* CdGeMoO<sub>6</sub> (No. 143): DFT (r2SCAN) net magnetic moment 0.00 μB/atom
* BaMgAsF (No. 129): r2SCAN+rVV10 net magnetic moment 0.00 μB/atom
* Ni<sub>2</sub>Pd<sub>11</sub>Sn<sub>3</sub> (No. 123): DFT-PBEsol (remark: the magnetic order is undecided) net magnetic moment 0.00 μB/atom
* Sc<sub>2</sub>Si<sub>2</sub>N<sub>4</sub>Se (No. 147): r2SCAN+rVV10 net magnetic moment 0.00 μB/atom